- diamond cubic Si (Fd-3m), Fe_i, charge +1, spin 3/2, about C3v symmetry, nucleus: Si with 4 Si at 2.33 to 2.39 Å and 1 Fe at 2.47 Å, 2.47 Å from the atom with the most spin: r²SCAN on HSE06 geometries (remark: the isotropic part lacks core polarization) ²⁹Si isotropic hf coupling (A_xx + A_yy + A_zz)/3 1.82 MHz, anisotropic ²⁹Si hyperfine constant b (A∥ = a + 2b) 1.22 MHz